[HSE06 hybrid DFT] monoclinic HfO₂ in #14, Lu_Hf–Ta_Hf pair, charge -1, spin 1/2, about C1 symmetry, nucleus: O with 3 Hf at 2.11 to 2.27 Å and 1 Ta at 2.20 Å, 2.2 Å from the atom with the most spin (remark: the sign means little, as η is near 1): quadrupole coupling eQVzz/h of ¹⁷O = 1.11 MHz, field-gradient asymmetry η = 0.99